formula & symmetry & case & functional & remark & calculated VBM–CBM gap [eV] & observed \\
\hline
Sr$_{6}$LiMgIn$_{4}$ & C2/m, No. 12 & - & HSE03 & - & 0.00 & - \\
Pd$_{5}$MnMg$_{4}$ & #123 & - & GGA-PBEsol & not the ground state & 0.00 & - \\
Lu$_{4}$Te$_{3}$S$_{2}$O$_{2}$ & #5 & - & B1WC & - & 1.83 & - \\
HgCd$_{2}$O$_{3}$ & #166 & - & HSE & - & 1.36 & - \\
(110)-oriented AlIrMn$_{2}$ surface & #216 & film 8.3 angstroms in thickness & HSE & - & 0.00 & - \\
(10$\bar{1}$1)-oriented Pb$_{3}$Ca$_{5}$ surface & #193 & film 10.4 angstroms in thickness & HSE & - & 0.18 & - \\
Zr$_{3}$ScSb$_{2}$P$_{2}$ & #8 & - & r²SCAN & - & 0.00 & - \\
Sn$_{2}$Cs$_{4}$BrCl$_{3}$I$_{4}$ & #12 & - & r²SCAN & - & 1.65 & - \\
Ta3V3RhNi & R3 & - & HSE & - & 0.00 & - \\
Pd$_{4}$Lu & #87 & - & HISS & - & 0.00 & - \\
TlAsTe2 & R3m & (11-20) surface, 6.2 Å film & GGA-PBEsol & - & 0.45 & bulk TlAsTe2 (amorphous): optical gap = 0.62 eV (300 K) \\
(001)-oriented Sc$_{3}$As$_{2}$Se surface & #71 & film 11.5 angstroms in thickness & GGA-PBEsol & - & 0.00 & - \\
NbWPtAl3 & R3m & - & PBEsol+DMFT & - & 0.00 & - \\
Zr2TeSe & Pmc21 & - & HSE & - & 0.00 & - \\
CaIrP & P213 & (001) surface, 12.3 Å film & HSE12s & - & 0.00 & - \\
In$_{4}$Ag & #87 & - & HISS & - & 0.00 & - \\